DFT results

Crystal  System  Method  Remark  Result
trivalent Si center back-bonded to two Si atoms and one O atom near the interface of Si(001)/SiO2/HfO2  0.5 Å into the Si from interface 4, the lower (001) face of Si against SiO2, total charge +1, reaction: Si-H + H in a bond of the channel → bare Si + H2  HSE06 hybrid DFT  one path at one site in one model; this method missed its lab check  activation energy of the forward reaction 1.23 eV; activation energy for the reverse reaction, Ea,r 0.85 eV; reaction energy, ΔE 0.38 eV
regular silicon–oxygen bond near the interface of amorphous SiO2 deposited on amorphous InGaZnO4 (model 2)  2.1 Å into the amorphous SiO2 from interface 1, total charge 0, reaction: Si-O + H2 → Si-H + H-O  RPBE  one path at one site in one model; may include a change elsewhere in the stack; the reactants have a lower arrangement; not checked against measurements  activation energy of the forward reaction 2.23 eV; reaction energy, ΔE 1.26 eV
SiO2/Si0.75Ge0.25(001) strained to Si  Si dangling bond (backed by two Si and one Ge, a centre of the Pb family) near the interface, 0.9 Å into the Si0.75Ge0.25 from interface 1, total charge +1, reaction: Si-H + H on an anion → bare Si + H2  HSE06 hybrid DFT  one path at one site in one model; an end point may not be fully relaxed; the reactants have a lower arrangement; this method missed its lab check  activation energy of the forward reaction 0.65 eV; reaction energy, ΔE 0.51 eV
Si dangling bond (backed by two Si and one O) near the interface of SiO2 on Si(001) (model 3)  0.7 Å into the Si from interface 2, total charge 0, reaction: Si• + H2O → Si-OH + H  RPBE  one path at one site in one model; the released atom ends up bonded, not free; an end point may not be fully relaxed; not checked against measurements  activation energy of the forward reaction 0.04 eV
Si DB backed by three N atoms near the interface of Si3N4 with the polar faces of GaN  1.0 Å into the amorphous Si3N4 from interface 2, the N face, (000-1), of GaN against Si3N4, total charge 0, reaction: Si-H + NH3 → Si-NH2 + H2  RPBE  one path at one site in one model; not checked against measurements  activation energy of the forward reaction 1.86 eV; activation energy for the reverse reaction, Ea,r 1.15 eV; reaction energy, ΔE 0.71 eV